{"formula": "monoclinic SnPb₂MgS₄", "sg": "C2/m", "xc": "TM", "hole conductivity effective mass (directional harmonic mean) [m_e]": 0.288}
{"formula": "tetragonal AlFeGe", "sg": "I4mm", "xc": "DFT (PBEsol)", "electronic DOS in a window of about ±0.2 eV centered on the Fermi energy [states/eV per atom]": 0.279, "average Fermi velocity [10⁵ m/s]": 4.193, "spin polarization near EF [%]": 54.09, "G_VRH [GPa]": 83.97, "Hill-averaged Young's modulus [GPa]": 212.9, "largest single-site spin moment (m_max) [Bohr magnetons]": 1.126}